Formula  Space group  Case  Method  Remark  Ionization potential [eV]
Sr2AsCl(11-20) surface  #166  6.7 Å thick layer  LDA  -  3.03
Hf3S3Se2Te  #146  2D slab, 1 monolayer  HSEsol  -  5.93
BeZnSe2  -  film with its surfaces parallel to the (010) planes, ~8 Å thick ({110} of the parent cubic lattice), outermost Se replaced by Te  PBEsol  -  4.63
Ba2Si  Pnma  (001) surface, 19.9 Å film  HSE12s  doubtful: the run may have ended in a false, metastable or unconverged electronic or spin state  2.07
MgSi2O5  Cmcm  (001) surface, 9.6 Å film  HSE06  -  8.45
InPO4(100) surface  #82  7.8 Å thick layer  HSE06  -  9.52
LiO  Pnma  (110) surface, 7.9 Å film  HSE06  -  5.64
ZrBr2(10-11) surface  #148  14.5 Å thick layer  r2SCAN  -  4.84
BaTiO3  C2/m  (001) surface, 6.0 Å film  r2SCAN  -  5.90
NaCdSbS3  C2/c  (001) surface, 16.5 Å film  HSE06  -  5.39
K4BeP2  R-3m  (11-20) surface, 5.5 Å film  HSE06  -  2.18
ordered Mg0.6Hg0.4Se(100) surface  #119  4.3 Å thick layer  HSE06  -  6.05